1. Cs3Li2UBr9 (space group P-3m1): r2SCAN+U volume 35.2 Å³ per atom
2. Mg5In4 (space group #193): r2SCAN volume 23.1 Å³ per atom
3. BaPt2Ga (space group #166): r2SCAN volume 23.7 Å³ per atom
4. Cs2NaGdAt6 (space group #225): r2SCAN+rVV10 volume 48.5 Å³ per atom
5. Cs4CmO4 (space group C2/m): r2SCAN+rVV10 volume 23.8 Å³ per atom
6. LaAuO2 (space group #71): r2SCAN volume 18.7 Å³ per atom
7. Mg(BC4N4)2·2H2O (space group I-42d): r2SCAN+rVV10 volume 13.7 Å³ per atom
8. Ti2Mn2Co2GeSi (space group P-4m2): r2SCAN volume 11.7 Å³ per atom